{"compound": "gaseous HCN", "system": "name: hydrogen cyanide", "method": "binary-encounter-Bethe (BEB) theory on Hartree-Fock orbitals with an ωB97M-V threshold", "remark": "not checked against measurements", "total electron-impact ionization cross section at 15 eV [Å²]": 0.160, "total electron-impact ionization cross section at 20 eV [Å²]": 0.861, "total electron-impact ionization cross section at 30 eV [Å²]": 2.00, "total electron-impact ionization cross section at 50 eV [Å²]": 3.06, "total electron-impact ionization cross section at 70 eV [Å²]": 3.38, "total electron-impact ionization cross section at 100 eV [Å²]": 3.39}
{"compound": "a-SiN:H ([H] = 20 at.%, cell composition Si₄₄N₆₂H₂₆)", "system": "one N2 molecule, at one cell's bottleneck, in a ring of 7 Si and 7 N atoms, centred 1.82 Å from the nearest atom of the undisturbed glass, closest contact N to H 2.21 Å, at the transition state", "method": "r2SCAN+rVV10", "remark": "the glass is a bond-switching model; for the intact gas, which may also react with the glass", "molecular Bader charge [e]": -0.19, "intramolecular bond length [Å]": 1.123, "maximum displacement d_max of any glass atom [Å]": 0.88, "glass strain energy [eV]": 1.17}
{"compound": "bare Ru(0001)", "system": "ordered monolayer of the amine C6H7N (R-NH2 → RNH2*, R = phenyl)", "method": "optB88-vdW on rev-vdW-DF2 geometries", "remark": "this kind of calculation missed its lab check; at one density or more, not every molecule is bonded to the surface", "grafting density giving the lowest per-molecule energy (of 3.17, 3.97 and 4.54) [molecules/nm²]": 3.17}
{"compound": "CHCHCH₂O on the (0001) surface of cobalt", "method": "rev-vdW-DF2", "q_Bader(ads) [e]": -1.05, "work function change upon adsorption at one adsorbate per 0.85 nm² [eV]": -0.66, "highest harmonic vibrational frequency of the adsorbate [cm⁻¹]": 2995}
{"compound": "fluorite CaF₂", "system": "F-site Cl (Cl_F)", "method": "r2SCAN with HSE06 band edges", "remark": "the carriers may be the host's own; a charge may not be stable; the host's gap may be too narrow", "charge-state transition level (+/2+) referenced to the VBM [eV]": 1.53, "charge-state transition level (+/2+) under the CBM [eV]": 7.91, "charge-state transition level (0/+) referenced to the VBM [eV]": 1.67, "charge-state transition level (0/+) under the CBM [eV]": 7.78}
{"compound": "Pt₂Al₃", "space_group": "P3̄m1, #164", "system": "aluminum atoms randomly occupying platinum lattice sites, defect-to-lattice-site ratio 6.0:100, corresponding to 15% of the platinum positions", "method": "DFT (PBEsol)", "root mean square deviation (RMSD) of atomic positions from the lattice sites [Å]": 0.16, "largest principal strain against the perfect crystal at equal volume (in any cell, uncertain by up to 2 points) [%]": 1.1}
{"compound": "InSb", "space_group": "F4̄3m, #216", "system": "substitutional Sn on the Sb site at the (111) intrinsic stacking fault, in the q = -1 charge state", "method": "r2SCAN (VASP)", "Bader charge on Sn at the site closest to the fault plane [e]": -0.2, "minimum Sn–In separation for the site nearest the fault plane [Å]": 2.779, "distance of the Sn atom from its nominal position when occupying the site nearest the fault plane [Å]": 0.00, "Bader charge of Sn far from the fault [e]": -0.2, "minimum Sn–In distance far from the fault plane [Å]": 2.775, "Sn off-site displacement (far from the fault plane) [Å]": 0.00}
{"compound": "bare TiN(100)", "system": "C atom (in C3H8N; bonded to 3 H and N) of the adsorbed product of the step Hf(NEtMe)4 → Hf(NEtMe)3* + NEtMe*, coverage 0.86 per nm²", "method": "r2SCAN ΔSCF on r2SCAN+rVV10 geometries", "remark": "not checked against measurements; the product may have lower forms", "initial-state part of the C 1s shift (relative to C bonded to 3 H and N in gaseous Hf(NEtMe)4, after adding the adsorbate-free surface's work function) [eV]": 0.04}
{"compound": "interstitial N at the metastable form of the Σ5 (310)[001] symmetric tilt grain boundary in θ-CuAl2", "system": "one solute atom per 0.91 nm²", "method": "r2SCAN meta-GGA", "remark": "not checked against measurements; a lower structure may exist", "E_seg,min (bulk interstitial reference in CuAl₂, negative = bound) [eV]": -0.52}
{"compound": "OH-terminated amorphous TiO₂ (4.1 OH nm⁻²)", "system": "reaction Hf(MeCp)2Me(OMe) → Hf(MeCp)2(OMe)* + Me* (Hf(MeCp)2Me(OMe) = methoxo(methyl)bis(methylcyclopentadienyl)hafnium), 1.46 nm² of surface per supercell", "method": "ωB97M-V//r2SCAN+rVV10", "remark": "not checked against measurements; one patch of a glass that a learned potential made", "reaction energy from the separated reactants to the adsorbed products, with the surface annealed [eV]": -1.60}
{"compound": "methylated a-SiO₂ representing SiOCH, with surface densities of 2.8 nm⁻² for Si-CH₃ and 1.4 nm⁻² for OH", "system": "full inhibitor layer of HCOOH (bound by HCOOH + OH* → CHO2* + H2O), A = 1.45 nm², θ = 1.4 molecules nm⁻²", "method": "HSE06-D3(BJ)//r2SCAN+rVV10", "remark": "r2SCAN+rVV10 missed its lab check on layers' densities and losses; another form might fill its gaps; one patch of a glass that a learned potential made; the full layer is unfavourable at 200 °C and 100 Pa; the slab may have a lower form", "reaction energy per molecule, averaged over the layer [eV]": 0.32, "reaction energy of re-inserting the least stable molecule into the layer [eV]": 0.55}
{"compound": "F_i defect in amorphous In-Zn oxide, cation ratio In:Zn = 2:1", "system": "fluoride site in the -1 state, F bound to 3 Zn (2.01, 2.08, 2.29 Å), EF at the CB edge, vs. ½F₂", "method": "DD-PBE0", "remark": "a learned potential made the glass; not checked against measurements; one site in one model", "defect formation energy, q = -1 [eV]": -2.95}